Calculated properties

GGA-PBEsol run on Zr₂Pd₃NiAl₂ (space group P3m1, No. 156), (11-20) facet, thickness t = 10.5 Å finished: electron work function = 4.39 eV
HSE run on Ti₃ZnC₂ (space group P6₃/mmc, No. 194), Zr_Ti center (3-fold site), sublattice concentration 1/24 finished: density of electronic states g(E) within roughly 0.4 eV on either side of the Fermi level = 0.309 states/eV per atom
GGA-PBEsol run on Tl₂HgSe₂ (space group Pbam, No. 55) (remark: doubtful) finished: mean clamped-ion dielectric constant = 13.62, mean long-wavelength refractive index = 3.691
r²SCAN run on ZrCuGa (space group Pnma, No. 62) finished: cell volume per atom = 16.4 Å³/atom
N12 run on rocksalt InP (space group Fm-3m, No. 225), Pd_In center, sublattice concentration 1/16 finished: density of electronic states g(E) within roughly 0.4 eV on either side of the Fermi level = 0.419 states/eV per atom
vdW-DF3-opt2 run on Ca4Ir (space group I41/amd) (remark: doubtful: it includes the strain energy of another functional's geometry) finished: enthalpy of formation = -0.27 eV atom⁻¹
PET-OMat-S (machine-learned potential) run on TaSnPt2Se8 (space group Pm), sheet, 1 layer (remark: doubtful: it includes the strain energy of another functional's geometry) finished: enthalpy of formation = -0.44 eV atom⁻¹
PET-OMAD-S (machine-learned potential) run on BaAg₄Sb₂ (space group P4₂/mnm, No. 136) finished: lowest zone-centre optic mode frequency (negative when imaginary) = 35.13 cm^-1
HSE run on FrNa₂Cu₃P₂ (space group R-3m, No. 166) finished: calculated widest DOS gap near the Fermi level EF = 1.169 eV, calculated gap between the highest occupied and lowest unoccupied levels = 1.169 eV
PBEsol+DMFT run on FeCo₃Ga₂ (space group P-3m1, No. 164), Mn_Fe center, 16.7% Mn doping finished: largest long-lived d-shell local moment in the paramagnetic state = 3.411 μ_B, maximum instantaneous local moment of a d shell = 3.600 μ_B
r2SCAN+rVV10 run on Hf5Si3 (space group P63/mcm), Fe substituting for Si, 1 in 12 finished: density of electronic states g(E) within roughly 0.4 eV on either side of the Fermi level = 0.513 states/eV per atom, spin polarization near the Fermi level = -0.98 %, total spin moment per cell = 2.55 μ_B, largest atomic spin magnetic moment = 2.515 μ_B
SOGGA run on Ta₃Mo₂Rh (space group P4/mmm, No. 123), W_Mo center, sublattice concentration 1/8 finished: substitution energy = 0.24 eV